formula	system	method	remark	overall reaction energy, normalised to the number of atoms removed [eV]
NiCl2(10-14)	reaction Ni* + 2 Cl* + TMEDA(g) → Ni vacancy + NiCl2(TMEDA)(g) (TMEDA = tetramethylethylenediamine) at a top Ni atom (originally bonded to 5 Cl), 1.44 nm² cell	ωB97M-V//r2SCAN+rVV10	not checked against measurements	0.97